Calculated properties

When Pb(001) on CaMoO4(112) (scheelite structure) is calculated with r2SCAN+rVV10 with HSE06 band edges, the n-SBH is 0.58 eV.
We ran r2SCAN+rVV10 on Ru(0001) on CaCN2(01-12) (remark: this method failed a lab check: work of separation) and found that its work of interfacial separation is 0.99 J m⁻².
When LaPt5/CdZnTe2(110) is calculated with r2SCAN meta-GGA, the interfacial energy is 0.40 J m⁻².
When TaN(10-10) [P-62m] on ScAl3N4(010) [wurtzite (11-20)] is calculated with r2SCAN+rVV10, the closest atomic contact across the interface is 1.91 Å and the interfacial dipole is 1.15 eV.
We ran r2SCAN+rVV10 on Te(10-10) on CuSbS2(100) and found that its work of interfacial separation is 0.28 J m⁻², its closest atomic contact across the interface is 3.30 Å and its interfacial dipole is -0.29 eV.
We ran r2SCAN+rVV10 with HSE06 band edges on TiO2(100) [P4_2/mnm] covered by Nb3B4(001) (remark: this method failed a lab check: a barrier's change between two metals on one substrate) and found that its n-SBH is 0.46 eV and its p-SBH is 2.92 eV.
We ran r2SCAN meta-GGA on amorphous SiO2/largely crystalline HfO2 with a mixed oxide layer of 75% Pb and 25% Ta (remark: a learned potential made the glass) and found that its ΔVt is -0.718 V, its thickness increase is 3.121 Å and its E_form per cation w.r.t. crystalline oxide is -0.377 eV.
We ran r2SCAN+rVV10 on MoP(0001) on Mn3Ga(001) and found that its work of interfacial separation is 4.89 J m⁻², its closest atomic contact across the interface is 2.53 Å and its Φ(MoP) − Φ(Mn3Ga) is -0.03 eV.